First-principles data

[transition-state theory on rev-vdW-DF2//r2SCAN+rVV10 (no better than guessing on published processes)] bare Ru(0001) versus methylated amorphous SiO2 (a model of SiOCH), with 2.8 Si-CH3 and 1.4 OH per nm², initial uptake of RuO4 after the inhibitor trimethylamine (100 Pa; a layer with a one-molecule gap in each cell wherever it stays), precursor at 10 Pa (remark: this method missed its lab check on sticking probabilities; first steps on ideal surfaces, not a film's selectivity; one patch of a glass that a learned potential made; the slab may have a lower form; this approach missed its lab check on selectivity; uptake on Ru(0001) may be too high; uptake on SiOCH may be too low): decadic logarithm of the uptake rate ratio r(Ru(0001))/r(SiOCH) at 150 °C = 13.8, decadic logarithm of the uptake rate ratio r(Ru(0001))/r(SiOCH) at 250 °C = 11.9, decadic logarithm of the uptake rate ratio r(Ru(0001))/r(SiOCH) at 350 °C = 10.6